Calculated properties

formula	symmetry	system	functional	remark	result
IrAl	Pm-3m, no. 221	self-supporting film (orientation (110), thickness 1.06 nm), 5 atomic planes, ordered array of 7.9 F adatoms per nm² on the upper surface, at 300 K, current flow in the [001] direction	PBEsol + non-self-consistent spin-orbit coupling on rescaled r2SCAN geometries	not checked against measurements	width-normalised ballistic conductance for a chemical potential shift of -0.2 eV 9.73 G₀/nm; width-normalised ballistic conductance for a chemical potential shift of -0.1 eV 9.55 G₀/nm; width-normalised ballistic conductance for a chemical potential shift of +0.1 eV 8.42 G₀/nm; width-normalised ballistic conductance for a chemical potential shift of +0.2 eV 7.64 G₀/nm
Si replacing Hf in the TiN(001)/m-HfO2(010)/TiN(001) MIM stack	-	interface #1, 3.1 Å from the electrode's outermost atomic layer, in the monoclinic phase of HfO2, CN = 7 (O), 9.4×10¹³/cm²	r2SCAN	one site in one model; includes another atom's leaving its site	Bader charge transfer from defect to electrode, in electrons gained by the electrode 0.06; nearest-neighbour distance of the Si atom (Si–O) 1.61 Å; QTAIM atomic charge of Si 3.32 e
formation of the I⁺ fragment ion from gaseous CHBrI⁺ by neutral loss of CHBr	-	-	ωB97M-V//ωB97X-D3(BJ)	not checked against measurements; a ground state's spin is unsure	dissociation energy (T = 0 K) 4.70 eV
Cd-doped InAs (F-43m, 6.25% of In sites substituted, 1.1×10²¹ cm⁻³)	-	neutral dopants in a periodic supercell, lattice constants fixed at the undoped r2SCAN+rVV10 values, without SOC	HSE06 on r2SCAN geometries	this method missed its lab check	calculated Δ(EC − EV) on doping for the host-like band edges -0.005 eV